Co₃Zn in No. 225 by r2SCAN => ΔE_f 0.03 eV atom⁻¹
RaSnWO₆ in No. 11 by r2SCAN => ΔE_f -2.36 eV atom⁻¹
Pd₂VGe in No. 194 by r2SCAN => ΔE_f -0.24 eV atom⁻¹
Rh₄O₃ in No. 155 by r2SCAN => ΔE_f -0.57 eV atom⁻¹
Fe₃AlC in No. 166 by r2SCAN => ΔE_f -0.03 eV atom⁻¹
GeV3OS4 in P2 by r2SCAN+rVV10 => ΔE_f -1.12 eV atom⁻¹
Ba₅C₂F₂ in No. 12 by r2SCAN => ΔE_f -1.31 eV atom⁻¹
BaRh₂Ge₂As₄ in No. 164 by r2SCAN => ΔE_f -0.42 eV atom⁻¹
MgAl₄V₃B₄O₁₆ in No. 6 by r2SCAN+U => ΔE_f -2.88 eV atom⁻¹
Sr2CoPdAs2 in P-6m2 by PBEsol => ΔE_f -0.74 eV atom⁻¹
PtRh2Se5 in P-1, no spin by r2SCAN+rVV10 => ΔE_f -0.40 eV atom⁻¹
Cr2Mn3SiC in Fd-3m by r2SCAN => ΔE_f -0.04 eV atom⁻¹
LaMnCoSi2 in P4/nmm by r2SCAN => ΔE_f -0.65 eV atom⁻¹
NaCaAs in No. 216 by HSE06 => ΔE_f -0.95 eV atom⁻¹
Mn₅CP₂ in No. 12 by r2SCAN+rVV10 => ΔE_f -0.42 eV atom⁻¹
TiO(NO₃)₂ in No. 82 by r2SCAN+rVV10 => ΔE_f -1.14 eV atom⁻¹